DFT results

## Y₆ZnIn₅ in Cmmm
r²SCAN results
color coordinate L*: 81
CIELAB a* (+ red, − green): 1
CIELAB b*: -1
chroma (C*_ab): 2

## SrPd₂In₅ in Immm
r²SCAN results
color coordinate L*: 86
CIELAB a* (+ red, − green): -2
CIELAB b*: 6
chroma (C*_ab): 7

## Rh₄GaSb in Cmcm
r²SCAN results
color coordinate L*: 84
CIELAB a* (+ red, − green): -2
CIELAB b*: 4
chroma (C*_ab): 5

## HfTaCr₄ in F4̄3m
r²SCAN results
color coordinate L*: 85
CIELAB a* (+ red, − green): -1
CIELAB b*: 2
chroma (C*_ab): 2